{"formula": "SnReSeTe3", "sg": "P3m1", "xc": "rev-vdW-DF2", "D(E) averaged from about 0.2 eV below to about 0.2 eV above EF [states/eV per atom]": 0.664}
{"formula": "AsS", "sg": "P63/mmc", "xc": "LDA", "D(E) averaged from about 0.2 eV below to about 0.2 eV above EF [states/eV per atom]": 0.457, "average electron speed at the Fermi level [10⁵ m/s]": 8.889}
{"formula": "Fe5Y", "sg": "No. 191", "case": "-3% biaxial strain in the (0001) plane", "xc": "PW91", "D(E) averaged from about 0.2 eV below to about 0.2 eV above EF [states/eV per atom]": 0.871, "spin polarisation of the electronic states near the Fermi level [%]": 1.61, "largest local magnetic moment (spin contribution) [μ_B]": 1.913}
{"formula": "GaNi3", "sg": "No. 221", "xc": "LDA", "D(E) averaged from about 0.2 eV below to about 0.2 eV above EF [states/eV per atom]": 1.103, "average electron speed at the Fermi level [10⁵ m/s]": 2.197, "spin polarisation of the electronic states near the Fermi level [%]": -18.66, "largest local magnetic moment (spin contribution) [μ_B]": 0.177}
{"formula": "As2Ru2Sr", "sg": "No. 139", "case": "-1% uniaxial strain along [100]", "xc": "PBEsol", "D(E) averaged from about 0.2 eV below to about 0.2 eV above EF [states/eV per atom]": 0.349, "ΔE vs. the undeformed cell [meV/atom]": 0.932, "axial stress under uniaxial loading (tensile positive) [GPa]": -1.492}
{"formula": "N3Ti2Zr", "sg": "No. 139", "case": "+2% biaxial strain in the (001) plane", "xc": "LDA (VWN)", "D(E) averaged from about 0.2 eV below to about 0.2 eV above EF [states/eV per atom]": 0.400}
{"formula": "S5V2", "sg": "No. 139", "xc": "r2SCAN", "D(E) averaged from about 0.2 eV below to about 0.2 eV above EF [states/eV per atom]": 0.626}
{"formula": "AuGaSSe", "case": "2D form", "xc": "PW91", "D(E) averaged from about 0.2 eV below to about 0.2 eV above EF [states/eV per atom]": 0.636}
{"formula": "Ru", "case": "-0.5% biaxial strain in the (0001) plane", "xc": "r2SCAN", "D(E) averaged from about 0.2 eV below to about 0.2 eV above EF [states/eV per atom]": 0.727, "average electron speed at the Fermi level [10⁵ m/s]": 7.342}
{"formula": "BaHfO2", "sg": "No. 160", "xc": "PBEsol", "remark": "doubtful", "D(E) averaged from about 0.2 eV below to about 0.2 eV above EF [states/eV per atom]": 0.251}
{"formula": "Ga2Sb3Tl", "sg": "No. 119", "xc": "r2SCAN", "D(E) averaged from about 0.2 eV below to about 0.2 eV above EF [states/eV per atom]": 0.023}
{"formula": "C2NbV", "sg": "No. 187", "case": "at 5 GPa", "xc": "PBE", "D(E) averaged from about 0.2 eV below to about 0.2 eV above EF [states/eV per atom]": 0.765, "average electron speed at the Fermi level [10⁵ m/s]": 2.923, "spin polarisation of the electronic states near the Fermi level [%]": 3.64, "largest local magnetic moment (spin contribution) [μ_B]": 0.487}
{"formula": "Ti2NbMo3", "sg": "Cmmm", "xc": "PBE", "D(E) averaged from about 0.2 eV below to about 0.2 eV above EF [states/eV per atom]": 1.069}
{"formula": "PtSe4Ta", "sg": "No. 10", "xc": "r2SCAN+D3(BJ)", "D(E) averaged from about 0.2 eV below to about 0.2 eV above EF [states/eV per atom]": 0.509}
{"formula": "GeSiTaTi", "sg": "No. 59", "case": "+1.2% biaxial strain in the (100) plane", "xc": "revPBE", "D(E) averaged from about 0.2 eV below to about 0.2 eV above EF [states/eV per atom]": 0.453}
{"formula": "SSeW", "sg": "No. 156", "case": "on the lattice of GeSSe", "xc": "WC", "D(E) averaged from about 0.2 eV below to about 0.2 eV above EF [states/eV per atom]": 0.397, "average electron speed at the Fermi level [10⁵ m/s]": 2.694}